Within HISS, the HfSiO<sub>4</sub>/Si(001) system (interface 1, the upper (001) face of Si against HfSiO4) (remark: one small model of the interface; the same calculation in HSE06 missed its lab check) is found to have a valence band offset of silicon with amorphous HfSiO<sub>4</sub>, as VBM of silicon minus VBM of the amorphous HfSiO<sub>4</sub> of 3.16 eV and a conduction-band discontinuity ΔE<sub>c</sub>, amorphous HfSiO<sub>4</sub> minus Si of 2.17 eV.